Within HSE06+D3(BJ), C2H6Cl5SeTa in Cmc21 is found to have a theoretical band gap of 3.24 eV.